DFT results

compound	space group	system	theory	remark	result
(010)-oriented RuIrCo3 surface	Imm2, no. 44	5.3-Å-thick slab	DFT-PBEsol	-	D(E) averaged from about 0.2 eV below to about 0.2 eV above E_F 1.955 states/eV per atom; degree of spin polarisation around E_F -32.97 %; maximum local spin moment 1.724 Bohr magnetons
(100)-oriented Sr2Ca2Mg surface	I4/mmm, no. 139	8.3-Å-thick slab	DFT-HSE06	-	D(E) averaged from about 0.2 eV below to about 0.2 eV above E_F 1.117 states/eV per atom
(010)-oriented ZrCoSi surface	P21/m, no. 11	5.7-Å-thick slab	DFT-HSE06	-	D(E) averaged from about 0.2 eV below to about 0.2 eV above E_F 0.453 states/eV per atom
(11-20)-oriented TiVMo2N4 surface	P-6m2, no. 187	5.6-Å-thick slab	WC	-	D(E) averaged from about 0.2 eV below to about 0.2 eV above E_F 0.666 states/eV per atom
(110)-oriented La2YNi surface	P4mm, no. 99	7.4-Å-thick slab	DFT-PBEsol	-	D(E) averaged from about 0.2 eV below to about 0.2 eV above E_F 1.422 states/eV per atom
Ta2NbGa2	P4/mbm, no. 127	-	r²SCAN+SOC	-	D(E) averaged from about 0.2 eV below to about 0.2 eV above E_F 0.328 states/eV per atom
(110)-oriented TaNbCrRu surface	P4mm, no. 99	4.4-Å-thick slab	DFT-r2SCAN	-	D(E) averaged from about 0.2 eV below to about 0.2 eV above E_F 0.949 states/eV per atom; degree of spin polarisation around E_F -43.05 %; maximum local spin moment 2.487 Bohr magnetons
YScCr2O8	I-4m2	(100) surface, 3.5 Å film	DFT-PBEsol	-	D(E) averaged from about 0.2 eV below to about 0.2 eV above E_F 0.575 states/eV per atom; degree of spin polarisation around E_F 99.89 %; maximum local spin moment 0.878 Bohr magnetons
(100)-oriented tetragonal tungsten monoboride surface	-	7.8-Å-thick slab	SG4	-	D(E) averaged from about 0.2 eV below to about 0.2 eV above E_F 0.594 states/eV per atom
(110)-oriented Pt3Au surface	Pmmm, no. 47	4.6-Å-thick slab	AM05	doubtful	D(E) averaged from about 0.2 eV below to about 0.2 eV above E_F 1.704 states/eV per atom
(11-20)-oriented Be2Hf surface	P6/mmm, no. 191	5.7-Å-thick slab	r²SCAN+rVV10	-	D(E) averaged from about 0.2 eV below to about 0.2 eV above E_F 0.803 states/eV per atom
RhPt2Zn	R-3m, no. 166	-	DFT-PBEsol	-	D(E) averaged from about 0.2 eV below to about 0.2 eV above E_F 1.229 states/eV per atom; average v_F 3.085 10⁵ m/s; degree of spin polarisation around E_F 1.70 %; VRH shear modulus G 89.36 GPa; Young's modulus E in the Hill approximation 238.8 GPa; C11 380.7 GPa